Computed values

Q: What does PBEsol+DMFT give for tetragonal NaCu$_{2}$VS$_{4}$ (space group P$\bar{4}$2m, no. 111) (+2.4% uniaxial strain along [110], other dimensions held)?
A: The largest lasting moment of a d shell in the paramagnet is 0.010 μB and the largest instantaneous moment of a d shell is 1.697 μB.

Task: estimate the PBEsol+DMFT result for tetragonal KMnAs (space group P4/nmm, no. 129) (at 4.5 GPa).
Answer: largest lasting moment of a d shell in the paramagnet 2.298 μB and largest instantaneous moment of a d shell 2.835 μB

Q: What does PBEsol+DMFT give for LiVSe2 (space group R3m)?
A: The largest lasting moment of a d shell in the paramagnet is 0.117 μB and the largest instantaneous moment of a d shell is 1.911 μB.

Q: What does PBEsol+DMFT give for tetragonal Mn$_{2}$Co$_{4}$AlGe (space group P4/mmm, no. 123) (+3% uniaxial strain along [001], other dimensions held)?
A: The largest lasting moment of a d shell in the paramagnet is 3.413 μB and the largest instantaneous moment of a d shell is 3.596 μB.

Task: estimate the PBEsol+DMFT result for trigonal Tl$_{2}$LiTiCl$_{6}$ (space group P$\bar{3}$m1, no. 164).
Answer: largest lasting moment of a d shell in the paramagnet 0.997 μB and largest instantaneous moment of a d shell 1.398 μB

Q: What does PBEsol+DMFT give for cubic Cr$_{3}$Ir (space group Pm$\bar{3}$n, no. 223) (at 15 GPa)?
A: The largest lasting moment of a d shell in the paramagnet is 0.391 μB, the largest instantaneous moment of a d shell is 2.000 μB and the mass enhancement of the quasiparticles is 1.359.

Q: What does PBEsol+DMFT give for WFeCo6 (space group I4/mmm) (on the lattice of WFeIr6)?
A: The largest lasting moment of a d shell in the paramagnet is 2.882 μB and the largest instantaneous moment of a d shell is 2.998 μB.

Task: estimate the PBEsol+DMFT result for tetragonal MoCrPt$_{6}$ (space group P4/mmm, no. 123) (+1% biaxial strain in the (100) plane).
Answer: largest lasting moment of a d shell in the paramagnet 3.967 μB and largest instantaneous moment of a d shell 4.114 μB

Q: What does PBEsol+DMFT give for orthorhombic FeRhNi$_{4}$ (space group Amm2, no. 38) (-1% biaxial strain in the (001) plane)?
A: The largest lasting moment of a d shell in the paramagnet is 2.549 μB and the largest instantaneous moment of a d shell is 2.782 μB.

Q: What does PBEsol+DMFT give for Ni5Ga3 (space group Cmmm)?
A: The largest lasting moment of a d shell in the paramagnet is 0.069 μB, the largest instantaneous moment of a d shell is 0.997 μB and the mass enhancement of the quasiparticles is 1.347.

Task: estimate the PBEsol+DMFT result for cubic Mn$_{8}$O (space group Fm$\bar{3}$m, no. 225).
Answer: largest lasting moment of a d shell in the paramagnet 1.372 μB, largest instantaneous moment of a d shell 2.500 μB and mass enhancement of the quasiparticles 2.137

Q: What does PBEsol+DMFT give for tetragonal Fe$_{6}$PtNi (space group I4/mmm, no. 139)?
A: The largest lasting moment of a d shell in the paramagnet is 1.760 μB, the largest instantaneous moment of a d shell is 2.375 μB and the mass enhancement of the quasiparticles is 3.963.

Q: What does PBEsol+DMFT give for Ta2W2Co (space group I4/mmm) (on the lattice of Ta2W2Ru)?
A: The largest lasting moment of a d shell in the paramagnet is 0.851 μB, the largest instantaneous moment of a d shell is 1.618 μB and the mass enhancement of the quasiparticles is 1.813.

Q: What does PBEsol+DMFT give for LaMnPtGe2 (space group I-4m2) (-2% biaxial strain in the (001) plane)?
A: The largest lasting moment of a d shell in the paramagnet is 3.238 μB and the largest instantaneous moment of a d shell is 3.452 μB.

Q: What does PBEsol+DMFT give for monoclinic FeWSe$_{4}$ (space group P2/c, no. 13)?
A: The largest lasting moment of a d shell in the paramagnet is 0.363 μB, the largest instantaneous moment of a d shell is 1.679 μB and the mass enhancement of the quasiparticles is 1.258.

Q: What does PBEsol+DMFT give for orthorhombic Mn$_{2}$NiAu$_{3}$ (space group Cmmm, no. 65)?
A: The largest lasting moment of a d shell in the paramagnet is 3.799 μB and the largest instantaneous moment of a d shell is 3.895 μB.

Q: What does PBEsol+DMFT give for cubic Ti$_{3}$Al (space group Pm$\bar{3}$n, no. 223)?
A: The largest lasting moment of a d shell in the paramagnet is 0.279 μB, the largest instantaneous moment of a d shell is 1.677 μB and the mass enhancement of the quasiparticles is 1.297.

Q: What does PBEsol+DMFT give for tetragonal NbTaGe (space group I4/mmm, no. 139)?
A: The largest lasting moment of a d shell in the paramagnet is 0.104 μB, the largest instantaneous moment of a d shell is 1.742 μB and the mass enhancement of the quasiparticles is 1.090.

Q: What does PBEsol+DMFT give for orthorhombic Mo$_{2}$InGaO$_{8}$ (space group Imm2, no. 44) (+3% shear strain between [001] and [010])?
A: The largest lasting moment of a d shell in the paramagnet is 1.382 μB and the largest instantaneous moment of a d shell is 1.964 μB.

Q: What does PBEsol+DMFT give for tetragonal Co$_{2}$Pt$_{4}$AuNi (space group P4mm, no. 99)?
A: The largest lasting moment of a d shell in the paramagnet is 1.385 μB, the largest instantaneous moment of a d shell is 1.830 μB and the mass enhancement of the quasiparticles is 2.599.

Q: What does PBEsol+DMFT give for cubic perovskite SrNbO$_{3}$ (space group Pm$\bar{3}$m, no. 221) (-0.8% biaxial strain in the (111) plane)?
A: The largest lasting moment of a d shell in the paramagnet is 0.167 μB, the largest instantaneous moment of a d shell is 1.492 μB and the mass enhancement of the quasiparticles is 1.216.

Task: estimate the PBEsol+DMFT result for orthorhombic CdCoF$_{5}$ (space group Immm, no. 71) (+2.4% shear strain between [010] and [001]).
Answer: largest lasting moment of a d shell in the paramagnet 3.804 μB and largest instantaneous moment of a d shell 3.827 μB

Task: estimate the PBEsol+DMFT result for Ir4Co5Ni (space group P-6m2).
Answer: largest lasting moment of a d shell in the paramagnet 0.892 μB, largest instantaneous moment of a d shell 1.663 μB and mass enhancement of the quasiparticles 2.061

Task: estimate the PBEsol+DMFT result for orthorhombic Fe$_{3}$Co$_{4}$Si (space group Cmmm, no. 65).
Answer: largest lasting moment of a d shell in the paramagnet 2.482 μB and largest instantaneous moment of a d shell 2.720 μB

Q: What does PBEsol+DMFT give for tetragonal MnCo$_{3}$Al$_{2}$Ga$_{2}$ (space group P4/mmm, no. 123) (P4/mmm order with 8% unlike pairs)?
A: The largest lasting moment of a d shell in the paramagnet is 2.168 μB and the largest instantaneous moment of a d shell is 2.717 μB.

Task: estimate the PBEsol+DMFT result for Ca2VO4 (space group I4/mmm) (on the lattice of Sr2VO4).
Answer: largest lasting moment of a d shell in the paramagnet 0.714 μB, largest instantaneous moment of a d shell 1.582 μB and mass enhancement of the quasiparticles 2.213

Q: What does PBEsol+DMFT give for orthorhombic NiSi$_{2}$P$_{3}$ (space group Imm2, no. 44) (+3% uniaxial strain along [001])?
A: The largest lasting moment of a d shell in the paramagnet is 0.079 μB, the largest instantaneous moment of a d shell is 0.981 μB and the mass enhancement of the quasiparticles is 1.264.

Task: estimate the PBEsol+DMFT result for Fe4MnPd2Ni (space group P4/mmm).
Answer: largest lasting moment of a d shell in the paramagnet 3.475 μB and largest instantaneous moment of a d shell 3.653 μB

Task: estimate the PBEsol+DMFT result for orthorhombic Cd$_{2}$FeHgTe$_{4}$ (space group Pmm2, no. 25) (+0.75% uniaxial strain along [010]).
Answer: largest lasting moment of a d shell in the paramagnet 3.866 μB and largest instantaneous moment of a d shell 3.891 μB

Task: estimate the PBEsol+DMFT result for tetragonal Ta$_{4}$TiVFe$_{2}$ (space group P4/mmm, no. 123).
Answer: largest lasting moment of a d shell in the paramagnet 0.362 μB, largest instantaneous moment of a d shell 1.827 μB and mass enhancement of the quasiparticles 1.365

Task: estimate the PBEsol+DMFT result for monoclinic NiFe$_{8}$Pt$_{3}$ (space group P2/m, no. 10).
Answer: largest lasting moment of a d shell in the paramagnet 2.247 μB and largest instantaneous moment of a d shell 2.612 μB

Q: What does PBEsol+DMFT give for Y3NiIn5 (space group P-62m)?
A: The largest lasting moment of a d shell in the paramagnet is 0.043 μB, the largest instantaneous moment of a d shell is 1.001 μB and the mass enhancement of the quasiparticles is 1.031.